Simulation summary

Q: What does r2SCAN+rVV10 on r2SCAN geometries give for cleavage along a (111) plane doped with Rh at Al sites in Al (No. 225) (1 Rh per 4 primitive in-plane unit cells (planar density 3.63 × 10¹⁴ cm⁻²), electrically neutral cell, fracture plane between layers initially 2.30 Å apart) (remark: not checked against measurements)?
A: The relaxed work of separation (both faces together) is 2.28 J/m².

Task: estimate the PBEsol on rescaled r2SCAN geometries result for cleavage along a (111) plane doped with Sc at Cu sites in Cu (No. 225) (1 Sc per 4 primitive in-plane unit cells (planar density 4.52 × 10¹⁴ cm⁻²), electrically neutral cell, fracture plane between layers initially 2.06 Å apart) (remark: not checked against measurements).
Answer: relaxed work of separation (both faces together) 2.68 J/m²

Q: What does PBEsol on rescaled r2SCAN geometries give for brittle cleavage parallel to the (211) crystallographic plane of AlRu (No. 221) (both surfaces Ru–Al terminated, initial interplanar distance 1.22 Å at the cleavage plane) (remark: not checked against measurements; may be of another magnetic state)?
A: The relaxed work of separation (both faces together, in the 1×1 cell) is 5.72 J/m², the rigid work of separation (both faces together, unrelaxed) is 5.88 J/m² and the peak traction (in rigid separation, estimated at r2SCAN's peak opening) is 34.9 GPa.

Q: What does DFT-r2SCAN give for the C54 TiSi2(001) / about 5 Å of melt-quenched TaN / C54 TiSi2(001) junction (mean of 3 small samples, listed from the bottom up, close-packed rows parallel, with a the shortest axis and c the longest) (remark: this method missed its lab check; a learned potential made the glass; the film is partly ordered; the film has reacted with the leads; the parted faces rebuild)?
A: The relaxed work of separation (at the weakest rigid cut) is 3.07 J/m².

Task: estimate the r2SCAN+rVV10 on r2SCAN geometries result for brittle cleavage parallel to the (112̄0) crystallographic plane of TaN (No. 187) (WC-type, cleaved between atomic planes spaced 1.47 Å apart, both surfaces Ta/N-terminated) (remark: not checked against measurements; r2SCAN probably overstates the clean faces' magnetism).
Answer: relaxed work of separation (both faces together, in the 1×1 cell) 7.53 J/m², rigid work of separation (both faces together, unrelaxed) 8.67 J/m² and peak traction (in rigid separation, estimated at r2SCAN's peak opening) 69.8 GPa

Task: estimate the PBEsol on rescaled r2SCAN geometries result for brittle cleavage parallel to the (100) crystallographic plane of Ir (No. 225) (interlayer spacing 1.92 Å at the cleavage plane) (remark: not checked against measurements).
Answer: relaxed work of separation (both faces together, in the 1×1 cell) 6.65 J/m², rigid work of separation (both faces together, unrelaxed) 6.91 J/m² and peak traction (in rigid separation, estimated at r2SCAN's peak opening) 50.1 GPa

Q: What does r2SCAN on rescaled PBEsol geometries give for brittle cleavage parallel to the (110) crystallographic plane of Fe (No. 229) (interlayer spacing 1.97 Å at the cleavage plane) (remark: not checked against measurements)?
A: The relaxed work of separation (both faces together, in the 1×1 cell) is 5.08 J/m², the rigid work of separation (both faces together, unrelaxed) is 5.09 J/m² and the peak traction (in rigid separation, estimated at PBEsol's peak opening) is 32.9 GPa.

Q: What does PBEsol on rescaled r2SCAN geometries give for brittle cleavage parallel to the (311) crystallographic plane of TiC (No. 225) (complementary C- and Ti-terminated surfaces, initial interplanar distance 0.65 Å at the cleavage plane) (remark: not checked against measurements; may be of another magnetic state; may depend on the slab's thickness)?
A: The relaxed work of separation (both faces together, in the 1×1 cell) is 6.44 J/m².

Task: estimate the RPBE on rescaled PBEsol geometries result for cleavage along a (0001) plane doped with As at Co sites in Co (No. 194) (1 As per 4 primitive in-plane unit cells (planar density 4.78 × 10¹⁴ cm⁻²), electrically neutral cell, fracture plane between layers initially 1.98 Å apart) (remark: not checked against measurements).
Answer: relaxed work of separation (both faces together) 2.80 J/m²

Q: What does RPBE on rescaled r2SCAN geometries give for brittle cleavage parallel to the (112̄0) crystallographic plane of Be (No. 194) (stepped fracture surface, lateral cell size 3.57 Å by 7.84 Å) (remark: not checked against measurements)?
A: The relaxed work of separation (both faces together, for the lowest structure found in r2SCAN) is 3.96 J/m².

Q: What does PBEsol on rescaled r2SCAN geometries give for cleavage on the (001) plane of HfO2 (P21/c) (baddeleyite structure, axes a < b < c, β = 100°, cut between atomic planes 0.21 Å apart, with O outermost on both sides) (remark: not checked against measurements)?
A: The relaxed work of separation (both faces together, in the 1×1 cell) is 3.43 J/m², the rigid work of separation (both faces together, unrelaxed) is 4.70 J/m² and the peak traction (in rigid separation, estimated at r2SCAN's peak opening) is 36.9 GPa.

Q: What does r2SCAN+rVV10 on r2SCAN geometries give for brittle cleavage parallel to the (111) crystallographic plane of AlNi (No. 221) (complementary Ni- and Al-terminated surfaces, initial interplanar distance 0.83 Å at the cleavage plane) (remark: not checked against measurements)?
A: The relaxed work of separation (both faces together, in the 1×1 cell) is 5.00 J/m², the rigid work of separation (both faces together, unrelaxed) is 5.34 J/m² and the peak traction (in rigid separation, estimated at r2SCAN's peak opening) is 30.6 GPa.

Q: What does HSE06 on r2SCAN geometries give for brittle cleavage parallel to the (101̄1) crystallographic plane of Al₂O₃ (No. 167) (corundum structure, cleaved between layers 0.44 Å apart, both surfaces O-terminated) (remark: not checked against measurements)?
A: The relaxed work of separation (both faces together, in the 1×1 cell) is 4.54 J/m².

Task: estimate the r2SCAN+rVV10 on r2SCAN geometries result for cleavage on the (11-20) plane of GeTe (R3m) (polar rhombohedral structure, with a stepped cut in a cell of 6.08 × 8.81 Å at 94°) (remark: not checked against measurements).
Answer: relaxed work of separation (both faces together, for the lowest structure found in r2SCAN) 0.974 J/m²

Task: estimate the DFT-r2SCAN result for cleavage on the (110) plane of AlAs (F-43m) (cut between atomic planes 2.01 Å apart, with Al and As outermost on both sides) (remark: not checked against measurements).
Answer: relaxed work of separation (both faces together, in the 1×1 cell) 1.72 J/m², rigid work of separation (both faces together, unrelaxed) 2.76 J/m², peak traction (in rigid separation) 17.5 GPa, opening at the peak traction 0.66 Å and rigid work of separation per broken bond 1.96 eV

Task: estimate the PBEsol on rescaled r2SCAN geometries result for brittle cleavage parallel to the (110) crystallographic plane of MgO (No. 225) (stepped fracture surface, lateral cell size 4.20 Å by 5.93 Å) (remark: not checked against measurements).
Answer: relaxed work of separation (both faces together, for the lowest structure found in r2SCAN) 3.48 J/m²

Q: What does HSE06 on r2SCAN geometries give for brittle cleavage parallel to the (110) crystallographic plane of InAs (No. 216) (both surfaces In–As terminated, initial interplanar distance 2.16 Å at the cleavage plane) (remark: not checked against measurements)?
A: The relaxed work of separation (both faces together, in the 1×1 cell) is 1.069 J/m².

Q: What does r2SCAN+rVV10 on r2SCAN geometries give for brittle cleavage parallel to the (111) crystallographic plane of TiN (No. 225) (complementary N- and Ti-terminated surfaces, initial interplanar distance 1.22 Å at the cleavage plane) (remark: not checked against measurements; r2SCAN probably overstates the clean faces' magnetism)?
A: The relaxed work of separation (both faces together, in the 1×1 cell) is 7.72 J/m², the rigid work of separation (both faces together, unrelaxed) is 11.16 J/m² and the peak traction (in rigid separation, estimated at r2SCAN's peak opening) is 69.4 GPa.

Q: What does HSE06 on r2SCAN geometries give for brittle cleavage parallel to the (101̄0) crystallographic plane of ZnO (No. 186) (wurtzite, cleaved across the 1.87 Å interlayer spacing, mixed Zn/O termination on both faces) (remark: not checked against measurements)?
A: The relaxed work of separation (both faces together, in the 1×1 cell) is 1.996 J/m².

Task: estimate the r2SCAN+rVV10 on r2SCAN geometries result for brittle cleavage parallel to the (110) crystallographic plane of CaF₂ (No. 225) (fluorite-type structure, with a stepped cut in a cell of 3.84 × 10.87 Å) (remark: not checked against measurements).
Answer: relaxed work of separation (both faces together, for the lowest structure found in r2SCAN) 1.576 J/m²

Task: estimate the PBEsol on rescaled r2SCAN geometries result for brittle cleavage parallel to the (101) crystallographic plane of MgF₂ (No. 136) (rutile form, two fluorine-terminated surfaces, layer spacing at the cut 1.00 Å before cleavage) (remark: not checked against measurements).
Answer: relaxed work of separation (both faces together, in the 1×1 cell) 1.593 J/m², rigid work of separation (both faces together, unrelaxed) 1.913 J/m² and peak traction (in rigid separation, estimated at r2SCAN's peak opening) 16.3 GPa

Task: estimate the r2SCAN+rVV10 on r2SCAN geometries result for brittle cleavage parallel to the (110) crystallographic plane of TiO₂ (No. 136) (rutile form, two oxygen-terminated surfaces, layer spacing at the cut 0.71 Å before cleavage) (remark: not checked against measurements; may depend on the slab's thickness).
Answer: relaxed work of separation (both faces together, in the 1×1 cell) 2.02 J/m²

Q: What does r2SCAN+rVV10 on r2SCAN geometries give for brittle cleavage parallel to the (111) crystallographic plane of AlRh (No. 221) (stepped fracture surface, lateral cell size 4.21 Å by 7.29 Å) (remark: not checked against measurements)?
A: The relaxed work of separation (both faces together, for the lowest structure found in r2SCAN) is 5.40 J/m².

Q: What does DFT-r2SCAN give for brittle cleavage parallel to the (211) crystallographic plane of NaCl (No. 225) (stepped fracture surface, lateral cell size 7.92 Å by 9.69 Å) (remark: not checked against measurements)?
A: The relaxed work of separation (both faces together, for the lowest structure found in r2SCAN) is 0.914 J/m².